Simulation summary

compound; space group; case; method; result
TaTi2Hf3N6; Cm; -; r²SCAN; "α²F-weighted log-average phonon energy from r2SCAN 22.5 meV; London magnetic penetration depth of the defect-free crystal 49 nm; clean-limit coherence length (r2SCAN) 35 nm; Fermi-surface variation of the superconducting energy gap Δ calculated with r2SCAN 38 %; λ⟨ω²⟩ (r2SCAN) 1031 meV²"
LiFe2AlRh2O8; P43212; (001) surface; r2SCAN+U; E_surf 1.60 J/m^2